amorphous InGaZnO4 surface bearing 6.9 OH groups per nm², reaction O-H* + Si2Cl6 → O-Si(SiCl3)Cl2* + HCl (first ligand exchange; SiCl3 = trichlorosilyl), 1.16 nm² cell
functional: r2SCAN+rVV10
remark: one patch of a glass that a learned potential made
Bader charge of the reacting O atom at the transition state: -1.47 e
Bader charge of the reacting H atom at the transition state: 0.62 e
Bader charge of the reacting Si atom at the transition state: 2.23 e
Bader charge of the reacting Cl atom at the transition state: -0.69 e

pair of neutral As and Zr atoms in vacuum, lowest electronic state found, the interaction energy over the bare nuclei's repulsion
functional: scalar-relativistic r2SCAN
remark: not checked against measurements; r2SCAN's free Zr atom has a configuration that isn't the lowest in CCSD(T)
Coulomb screening function at an internuclear distance of 1.6 Å: 0.000897
Coulomb screening function at an internuclear distance of 1.8 Å: 0.000193
Coulomb screening function at an internuclear distance of 2 Å: -0.000195
Coulomb screening function at an internuclear distance of 2.2 Å: -0.000362

isolated slab with 4 metal-atom layers built from bulk antipolar Pbca HfO2 in the (211) orientation, indexed on a 10.0 × 5.2 × 5.0 Å cell, bare
functional: LDA on r2SCAN+rVV10 geometries
remark: not checked against measurements
specific surface energy (mean of both faces): 1.55 J/m^2
energy measured from that of the bulk P21/c monoclinic structure: 569.6 meV per cation
bulk energy difference ΔE, parent phase minus monoclinic (P21/c) phase: 28.9 meV per cation
magnitude of the vacuum-level step across the film: 0.00 eV

otherwise chlorine-covered, 2×1-reconstructed (001) surface of silicon, reaction SiHCl3(g) → SiCl3* + H* (dissociative adsorption) at the two atoms of one dimer (bare Si and bare Si), 2.36 nm² cell
functional: HSE06-D3(BJ)//r2SCAN+rVV10
remark: r2SCAN+rVV10 missed its lab check on barriers
energy barrier relative to the adsorbed reactants: 0.69 eV
energy of the activated complex with the isolated reactants taken as zero: -0.08 eV
reverse barrier: 2.29 eV
overall barrier height, max(E_j − E_i) over all states i and later states j: 0.69 eV

C on an interstitial site of the asymmetric 53° grain boundary (12,-10,-2,3)/(-4,-6,10,13) of hcp Ru, site ranked 117 of 123 from the most stable by a learned potential, 0.77 solute atoms per nm²
functional: r2SCAN + Landauer transport
remark: this method missed its lab check on pure metals' clean boundaries
excess specific resistance relative to the clean boundary: 0.016 fΩ m²
areal resistance: 0.803 fΩ m²
mean electron reflection probability, (12 -10 -2 3)-grain side: 52.4 %
mean electron reflection probability, (-4 -6 10 13)-grain side: 59.6 %
ballistic Landauer conductance per unit area: 0.6976 ×10¹⁵ S/m²

cubic diamond (carbon), substitutional Co impurity (Co_C), charge +1
functional: r2SCAN + T-matrix
remark: not checked against measurements
resonance frequency for phonon scattering: 8.0 THz

a-SiOC (9 at.% C, H-free, Si42C10O64 supercell), one Ne atom, at one cell's lowest site, centred 2.92 Å from the nearest atom of the undisturbed glass, closest contact Ne to O 2.92 Å
functional: r2SCAN+rVV10
remark: not checked against measurements; the glass is a bond-switching model
solution energy E_sol (gas-phase reference, negative = bound): -0.14 eV
ZPE term in the dissolution energy: 0.01 eV

Si vacancy on the Si-terminated C49-TiSi2(010) surface, ideal cut, lowest-energy termination
functional: GGA-PBEsol
remark: the same calculation in r2SCAN missed its lab check on pure metals' adatoms; this ideal face wouldn't be stable in equilibrium
E_m (∥ [100]): 0.48 eV
E_f + E_m, diffusion ∥ [100], stoichiometric, 300 °C: 1.11 eV
hopping barrier across [100]: 0.60 eV
sum of formation and migration energies for diffusion across [100], stoichiometric composition at 300 °C: 1.23 eV
hopping barrier across [100] measured from the deepest metastable state on the hop path: 0.60 eV

benzaldehyde adsorbed on amorphous SiO2 with 4.1 Si-CH3 per nm², coverage 0.69 per nm², intact
functional: ωB97M-V//r2SCAN+rVV10
remark: not checked against measurements; one small patch, and a learned potential made the glass; at best metastable, as a reacted form is lower in r2SCAN+rVV10
adsorption energy (negative if bound): -0.85 eV

the gas-phase dissociation Co(SiH3)(CO)2⁻ → Co(CO)2 + SiH3⁻
functional: ωB97M-V//ωB97X-D3(BJ)
remark: not checked against measurements; the double hybrid and the other functionals disagree
dissociation energy at 0 K: 2.28 eV

Ta(NMe2)5 adsorbed on fluorinated α-Al2O3(0001), with 15.3 bridging F per nm², coverage 0.73 per nm², intact
functional: r2SCAN+rVV10
shortest nonbonded distance from C of the adsorbed species to F of the substrate surface: 3.01 Å
largest change in d(Ta–N) from the free to the adsorbed molecule: 0.057 Å
largest change in d(C–N) from the free to the adsorbed molecule: -0.012 Å

tetragonal (P42/nmc) ZrO2 with Yb on 12.5% of the cation sites and compensating vacancies on 3.12% of the O sites, stress-free, one quasi-random Zr28Yb4O62 cell
functional: r2SCAN+rVV10
remark: not checked against measurements
ε_∞ (mean): 4.96

gas-phase dissociative electron attachment e⁻ + Si(tBu)Cl2 → Si(tBu)Cl + Cl⁻
functional: PBE0-D3(BJ)//ωB97X-D3(BJ)
remark: not checked against measurements
0 K thermochemical threshold energy: 0.09 eV

antipolar Pbca phase of HfO2 with 6.25% of the cations replaced by Ce, layer by layer, in adjacent cation planes normal to the b axis of the ferroelectric phase, stress-free, Hf30Ce2O64 cell
functional: r²SCAN
shortest cell edge in the pseudocubic setting: 5.037 Å
intermediate pseudocubic lattice parameter: 5.088 Å
longest pseudocubic lattice constant: 5.250 Å

cubic aluminum arsenide, substitutional Rh on the Al site (Rh_Al)
functional: DD-RSH-CAM
distance between Rh and its nearest neighbor As in the 0 charge state: 2.38 Å
magnitude of the Rh displacement from its lattice site for defect charge 0: 0.27 Å
distance between Rh and its nearest neighbor As in the -1 charge state: 2.46 Å
magnitude of the Rh displacement from its lattice site for defect charge -1: 0.04 Å
distance between Rh and its nearest neighbor As in the -2 charge state: 2.42 Å
magnitude of the Rh displacement from its lattice site for defect charge -2: 0.25 Å

polar orthorhombic HfO2 (space group 29) with a cation-site Ti fraction of 6.25%, (001) film at -1% biaxial strain, one quasi-random Hf30Ti2O64 cell, uniform polarization reversal through the tetragonal structure
functional: HSE06 on r2SCAN+rVV10 geometries
calculated E_g (at the transition state): 4.80 eV

B2 IrAl (Pm-3m), r2SCAN structure
functional: r²SCAN
ρλ at constant λ: 24.0 ×10⁻¹⁶ Ω m²

threefold-coordinated N with a dangling bond (bonded to two Si and one Ga) near Si3N4/GaN interfaces on polar GaN faces, 1.3 Å into the amorphous Si3N4 from interface 1, the Ga face, (0001), of GaN against Si3N4, total charge 0, reaction: N-H + H′2 → N-H′ + HH′
functional: RPBE
remark: one path at one site in one model; an end point may not be fully relaxed; the path dips below its end; not checked against measurements
ΔE = E_final − E_initial: 0.00 eV

TiN(100) (clean surface), inhibitor layer of butanethiol (bound by BuSH → C4H9S* + ½ H2), 1.78 nm² cell
functional: r2SCAN+rVV10
remark: this method missed its lab check on layers' densities and losses; its electronic state is in doubt
differential adsorption reaction energy per molecule, 3.9 → 4.5 molecules/nm² (negative = exothermic): -1.50 eV
differential adsorption reaction energy per molecule, 4.5 → 5 molecules/nm² (negative = exothermic): -1.35 eV
differential adsorption reaction energy per molecule, 5 → 5.6 molecules/nm² (negative = exothermic): -0.97 eV
differential adsorption reaction energy per molecule, 5.6 → 6.2 molecules/nm² (negative = exothermic): -0.10 eV

pair of neutral I and W atoms in vacuum, lowest electronic state found, classical scattering by the repulsive part of the potential, by centre-of-mass energy
functional: scalar-relativistic LDA
remark: not checked against measurements
elastic momentum-transfer cross section Q_m at 100 eV: 5.77 Å²
elastic momentum-transfer cross section Q_m at 300 eV: 3.73 Å²
elastic momentum-transfer cross section Q_m at 1000 eV: 2.13 Å²
elastic momentum-transfer cross section Q_m at 3000 eV: 1.20 Å²

H_i near the a-Hf0.5Zr0.5O2/a-SiO2 interface, 1.3 Å into the amorphous SiO2 from interface 1, bonded to 1 O at charge +1, bonded to 1 Si at charge -1, Fermi level at the VBM of amorphous Hf0.5Zr0.5O2, against H2 molecules
functional: HISS
remark: one site in one model; its depth differs with its charge; not checked against measurements
E^f (q = -1): 4.85 eV

bond scission in a free GeCl3(OH) molecule to form GeCl3 and OH
functional: ωB97M-V//ωB97X-D3(BJ)
remark: not checked against measurements
bond cleavage energy at 0 K: 4.11 eV

CH3CC(a) → CH3C(a) + C(a) on TiAl(110) (γ phase, Al-terminated)
functional: harmonic transition-state theory on optB88-vdW//rev-vdW-DF2
remark: the same calculation in rev-vdW-DF2 missed its lab check on barriers
log10 k_f(200 °C) in s⁻¹: 1.1
log10 k_f(300 °C) in s⁻¹: 3.2
log10 k_f(400 °C) in s⁻¹: 4.7
log10 of the reverse rate coefficient in s⁻¹ per surface site at 300 °C, for unit coverages of the reacting species: 2.6

single Mo atom inserted into the a-Si:H network at 10 at.% H, mean over cells' lowest sites
functional: PBEsol on r2SCAN geometries
remark: not checked against measurements; a learned potential made the glass; this method may prefer other sites
ε(+1/0) − E_v: 0.51 eV